crystal; case; theory; remark; ground-state partial charge on Ta from Bader analysis [e]; final-state partial charge on Ta from Bader analysis, including the charge of the core hole [e]; difference between the highest and lowest initial-state Ta 4f7/2 shifts of like atoms [eV]
clean Ta(110); "surface Ta atom (bonded to H and 10 Ta, and to C of the adsorbate; 0.1 Å above the adsorbate-free surface's top heavy atom; one of 5 alike) beside reacted AlMe3 (split into C2H5Al (on Ta), H (on Ta) and CH3 (on Ta)), coverage = 0.81/nm2"; r²SCAN on r²SCAN+rVV10 geometries; other products may be lower; 0.12; -0.58; 0.33